First-principles data

## H interstitial in amorphous InGaZnO4 (cooling rate 3 K/ps), Zn–H–In bridge in charge state -1, Zn–H 1.65 Å, H–In 1.95 Å, min. H···O separation 2.47 Å
r²SCAN results
remark: a learned potential made the glass; this method's wavenumbers just missed their lab check
largest harmonic wavenumber of the hydrogen vibrations: 1570 1/cm
q_Bader(H): -0.45 e

## single hydrogen atom at an oxygen vacancy site in amorphous In-Ga-Zn oxide, cation ratio In:Ga:Zn = 1:2:1, Ga–H–Zn bridge in charge state +1, Ga–H 1.60 Å, H–Zn 1.99 Å, min. H···O separation 2.63 Å
r²SCAN results
remark: a learned potential made the glass; this method's wavenumbers just missed their lab check
largest harmonic wavenumber of the hydrogen vibrations: 1695 1/cm
q_Bader(H): -0.41 e